Simulation summary

| Formula | System | Functional | Remark | Standard ΔG at 25 °C [kJ mol⁻¹] |
|---|---|---|---|---|
| aqueous conversion of [Sn(C3H4N2)(H2O)3]²⁺ (distorted seesaw, singlet, ligand bound by 1 ring N, protonated at ring N) to [Sn(C3H4N2)(H2O)2]²⁺ (trigonal pyramidal, singlet, ligand bound by 1 ring N, protonated at ring N) | balanced by liquid water; ligand, in any protonation state: pyrazole | r2SCAN-D4/SMD//B3LYP-D4 with no outer waters | not checked against measurements | 15.3 |
| the aqueous conversion of [NiCl3(H2O)3]⁻ (octahedral, triplet) to [NiCl3(H2O)]⁻ (tetrahedral, triplet) | balanced by liquid water | PBE0-D3(BJ)/SMD//B3LYP-D4 with no outer waters | not checked against measurements | 1.2 |
| aqueous conversion of [La(NH3)(H2O)7]³⁺ (square antiprismatic, singlet) to [La(NH3)(H2O)8]³⁺ (capped square antiprismatic, singlet) | balanced by liquid water | ωB97M-V/SMD//B3LYP-D4 with 12 explicit outer waters and a learned potential's vibrations | not checked against measurements; unsure by about 10 kJ/mol | 20.0 |
| aqueous conversion of [Zn(C5H8NO2)(H2O)4]⁺ (octahedral, singlet, ligand bound by 1 amine N and 1 carboxyl O) to [Zn(C5H8NO2)(H2O)2]⁺ (tetrahedral, singlet, ligand bound by 1 amine N and 1 carboxyl O) | balanced by liquid water; ligand, in any protonation state: L-prolinate | r2SCAN-D4/SMD//B3LYP-D4 with no outer waters | not checked against measurements | 23.1 |
| aqueous conversion of [Bi(H2PO4)(H2O)7]²⁺ (square antiprismatic, singlet, ligand bound by 1 phosphoryl O, protonated at phosphoryl O ×2) to [Bi(H2PO4)(H2O)6]²⁺ (capped trigonal prismatic, singlet, ligand bound by 1 phosphoryl O, protonated at phosphoryl O ×2) | balanced by liquid water; ligand, in any protonation state: phosphate | r2SCAN-D4/SMD//B3LYP-D4 with no outer waters | not checked against measurements | 4.3 |
| aqueous conversion of [In(C2H4NO2)2(H2O)2]⁺ (octahedral, singlet, ligand bound by 2 amine N and 2 carboxyl O) to [In(C2H4NO2)(C2H5NO2)(OH)(H2O)2]⁺ (octahedral, singlet, ligand bound by 1 amine N and 2 carboxyl O, protonated at amine N) | balanced by liquid water; ligand, in any protonation state: glycinate | PBE0-D3(BJ)/SMD//B3LYP-D4 with no outer waters | not checked against measurements | 21.2 |
| aqueous conversion of [Hf(NO3)(OH)3(H2O)3] (capped octahedral, singlet, ligand bound by 1 O) to [Hf(NO3)(OH)3(H2O)] (octahedral, singlet, ligand bound by 2 O) | balanced by liquid water; ligand, in any protonation state: nitrate | PBE0-D3(BJ)/SMD//B3LYP-D4 with no outer waters | not checked against measurements | -23.8 |
| aqueous conversion of [LaCl(OH)(H2O)7]⁺ (capped square antiprismatic, singlet) to [LaCl(OH)(H2O)6]⁺ (dodecahedral, singlet) | balanced by liquid water | PBE0-D3(BJ)/SMD//B3LYP-D4 with no outer waters | not checked against measurements | -10.2 |
| aqueous conversion of [La(C2H4NO2)(H2O)8]²⁺ (tricapped trigonal prismatic, singlet, ligand bound by 1 carboxyl O) to [La(C2H4NO2)(H2O)6]²⁺ (dodecahedral, singlet, ligand bound by 1 amine N and 1 carboxyl O) | balanced by liquid water; ligand, in any protonation state: glycinate | PBE0-D3(BJ)/SMD//B3LYP-D4 with no outer waters | not checked against measurements | -10.4 |
| aqueous conversion of [Ca(NH2OH)(H2O)7]²⁺ (square antiprismatic, singlet, ligand bound by 1 O on N, protonated at amine N) to [Ca(NH2OH)(H2O)6]²⁺ (capped trigonal prismatic, singlet, ligand bound by 1 O on N, protonated at amine N) | balanced by liquid water; ligand, in any protonation state: hydroxylamine | ωB97M-V/SMD//B3LYP-D4 with no outer waters | not checked against measurements | -3.7 |
| aqueous conversion of [Cu(C2H3O3)(H2O)4]⁺ (octahedral, doublet, ligand bound by 1 alcohol OH and 1 carboxyl O, protonated at coordinated alcohol O) to [Cu(C2H3O3)(H2O)5]⁺ (octahedral, doublet, ligand bound by 1 carboxyl O, protonated at alcohol O) | balanced by liquid water; ligand, in any protonation state: glycolate | LC-ωPBE-D3(BJ)/SMD//B3LYP-D4 with no outer waters | not checked against measurements | 6.9 |
| aqueous conversion of [Ni(C7H5N2)(H2O)5]⁺ (octahedral, triplet, ligand bound by 1 ring N) to [Ni(C7H6N2)(OH)(H2O)4]⁺ (octahedral, triplet, ligand bound by 1 ring N, protonated at ring N) | balanced by liquid water; ligand, in any protonation state: benzimidazole | PBE0-D3(BJ)/SMD//B3LYP-D4 with no outer waters | not checked against measurements | 9.3 |